r2SCAN gives Cl on O's site in amorphous InGaZnO4 of low density (5.53 g/cm³) (charge +1, as a chloride ion, with Cl bonded to Zn at 2.50 Å, Zn at 2.53 Å, In at 2.61 Å, In at 2.63 Å) (remark: a learned potential made the glass) a highest harmonic wavenumber of the defect's atoms, with the host held of 262 cm-1 and a Bader charge of that Cl of -0.66 e.